DFT results

| formula | system | method | result |
|---|---|---|---|
| an isolated pair of neutral O and Bi atoms | lowest electronic state found | scalar-relativistic r²SCAN | energy of the highest occupied orbital at an internuclear distance of 1.1 Å -3.74 eV; energy of the highest occupied orbital at an internuclear distance of 1.2 Å -3.59 eV; energy of the highest occupied orbital at an internuclear distance of 1.3 Å -3.60 eV; energy of the highest occupied orbital at an internuclear distance of 1.4 Å -3.72 eV; energy of the highest occupied orbital at an internuclear distance of 1.5 Å -3.89 eV; energy of the highest occupied orbital at an internuclear distance of 1.6 Å -4.09 eV |
| isolated neutral As–Hg atom pair | lowest electronic state found | scalar-relativistic r²SCAN | energy of the highest occupied orbital at an internuclear distance of 2.4 Å -4.80 eV; energy of the highest occupied orbital at an internuclear distance of 2.6 Å -5.03 eV; energy of the highest occupied orbital at an internuclear distance of 2.8 Å -5.25 eV |
| isolated neutral Ti–Sb atom pair | lowest electronic state found | scalar-relativistic r²SCAN | energy of the highest occupied orbital at an internuclear distance of 2 Å -4.55 eV; energy of the highest occupied orbital at an internuclear distance of 2.2 Å -4.48 eV; energy of the highest occupied orbital at an internuclear distance of 2.4 Å -4.27 eV |
| isolated neutral Rh–Ba atom pair | lowest electronic state found | scalar-relativistic r²SCAN | energy of the highest occupied orbital at an internuclear distance of 0.35 Å -4.98 eV; energy of the highest occupied orbital at an internuclear distance of 0.4 Å -4.79 eV; energy of the highest occupied orbital at an internuclear distance of 0.45 Å -4.14 eV; energy of the highest occupied orbital at an internuclear distance of 0.5 Å -3.80 eV; energy of the highest occupied orbital at an internuclear distance of 0.6 Å -5.50 eV; energy of the highest occupied orbital at an internuclear distance of 0.7 Å -3.27 eV |